Computed values

Calculations on Be substituting for Ta in amorphous Ta₅₀Si₂₀N₃₀ (mean over sites) with DFT (r2SCAN) (remark: not checked against measurements; a learned potential made the glass; some hops differ from the host atom's; only 2 sites gave a value; sites were chosen for an easy hop of the host's atom) yield an attractive interaction energy with a neighbouring Ta vacancy (negative if repulsive) of -0.18 eV and a vacancy-mechanism activation energy referenced to Ta self-diffusion, ΔE_m − E_b with E_b positive for attraction of -1.39 eV.
Calculations on the band of the O-H stretch of OH bonded to Si (one mode per cell) at the reacting site after the step In-O-H* + HfCl4 → In-O-HfCl3* + HCl (earlier: InMe3 binds at O-H and loses Me as CH4, then H2O replaces the grafted group's Me with OH, releasing CH4 (twice)) on Q³ α-cristobalite SiO₂(101) surface (4.9 SiOH nm⁻²) (1.6 nm² cell) with DFT (PBEsol) (remark: such values missed their lab check in r2SCAN+rVV10; another conformer than in r2SCAN+rVV10; the product may have lower forms) yield a harmonic normal-mode frequency of 3674 1/cm.